transition-state theory on r2SCAN+rVV10 gives the reaction [C4H12NSi]* + Mo(C6H6)2 → [C4H12NSi]Mo(C6H6)* + C6H6 at a full inhibitor layer of bis(dimethylamino)dimethylsilane (bound by SiMe2(NMe2)2 + H* → SiC4H12N* + C2H7N; 2.1 per nm²), less one molecule per cell, on amorphous SiO<sub>2</sub> with 4.1 OH per 100 Å² of surface (1.45 nm² cell, gas at 10 Pa) (remark: not checked against measurements; a structure isn't fully relaxed; from a constrained structure, not a true saddle; one patch of a glass that a learned potential made; the reference layer relaxed to a lower form; the slab has a lower form; with estimated vibrations) a log10 of the net rate per site in s⁻¹, ignoring competing reactions (150 °C) of -23.6, a log10 of the net rate per site in s⁻¹, ignoring competing reactions (250 °C) of -19.2 and a log10 of the net rate per site in s⁻¹, ignoring competing reactions (350 °C) of -16.2.